1. trigonal Cs₂InS₄Sc (#164): PET-MAD-S 1.6 (machine-learned potential) formation enthalpy -1.56 eV atom⁻¹
2. triclinic Ge₂Se₅Sn₂Te₃ (#1): HSE (remark: doubtful: it includes the strain energy of another functional's geometry) formation enthalpy -0.22 eV atom⁻¹
3. HfZrCO (R3m): RPA@r2SCAN (remark: doubtful: it includes the strain energy of another functional's geometry) formation enthalpy -1.87 eV atom⁻¹
4. orthorhombic Cl₄CsK₃ (#65): r2SCAN+D3(BJ) formation enthalpy -2.28 eV atom⁻¹
5. Ni2PdSn (P63/mmc): GGA-PBEsol formation enthalpy -0.17 eV atom⁻¹
6. orthorhombic LiNaNb₂S₆ (#25): SevenNet-l3i5 (machine-learned potential) formation enthalpy -0.88 eV atom⁻¹
7. tetragonal AlSiSrZn₂ (#107): OFR2 (remark: doubtful: it includes the strain energy of another functional's geometry) formation enthalpy -0.33 eV atom⁻¹
8. monoclinic Br₅LiNa₂Tl₂ (#12): r2SCAN+SOC formation enthalpy -1.47 eV atom⁻¹
9. tetragonal AlGaIn₂S₄ (#82): HSE formation enthalpy -0.70 eV atom⁻¹
10. monoclinic O₄Si₃ (#14): HSE (remark: doubtful: it includes the strain energy of another functional's geometry) formation enthalpy -2.05 eV atom⁻¹
11. monoclinic Ba₂CaS₆Ta (#12): r²SCAN formation enthalpy -1.81 eV atom⁻¹
12. orthorhombic MgO₄SnZn (#74): r2SCAN+D3(BJ) (remark: doubtful: it includes the strain energy of another functional's geometry) formation enthalpy -2.17 eV atom⁻¹